NaGaO₂ (sodium gallium oxide) in Pna2₁ by r²SCAN+rVV10, averaged at 300 K => direction-averaged hole mass 2.95 mₑ
Ag2PdF4 in I4/mmm by r²SCAN+rVV10 => E_f -1.25 eV/atom
rocksalt ZrN, (100) slab by PET-MAD => ΔE_ads of undissociated H₂O (relaxed and computed with an ML potential) -0.66 eV
HfGeSe₃ in Pnma, neutral Ge vacancy (V_Ge) by r²SCAN+rVV10 => vacancy-induced Δμ_tot 0.00 μ_B